Compound	System	Theory	Remark	Result
O vacancy with 2 added H near the a-SiO2/a-InGaZnO4 interface (model 2)	0.4 Å into the a-SiO2 from interface 1	DFT (r2SCAN)	one site in one model; one charge is only metastable; includes a wider rearrangement of the stack; the same calculation in HSE06 missed its lab check	+2/0 trap level above the valence band edge of amorphous InGaZnO4 2.06 eV
V_O with added H near the a-Al2O3/a-InGaZnO4 interface	2.0 Å into the a-Al2O3 from interface 1	DFT (r2SCAN)	one site in one model; a metastable level in HSE06; the passivant doesn't stay bonded at the defect; its depth differs with its charge; the same calculation in HSE06 missed its lab check	+2/+1 trap level above the valence band edge of amorphous InGaZnO4 0.82 eV